First-principles data

formula, space group, system, theory, result
InSnSb, P3m1, +0.75% axial strain in the [0001] direction, OFR2, mean density of states in a window of roughly ±0.2 eV centred on E_F 0.389 states/eV per atom; Fermi velocity averaged over the Fermi surface 8.836 10⁵ m/s; E_strain 0.963 meV per atom; tension-positive uniaxial stress 0.261 GPa
VIr, P4/mmm, using the VNi cell parameters, WC+SOC, mean density of states in a window of roughly ±0.2 eV centred on E_F 0.935 states/eV per atom; Fermi velocity averaged over the Fermi surface 5.609 10⁵ m/s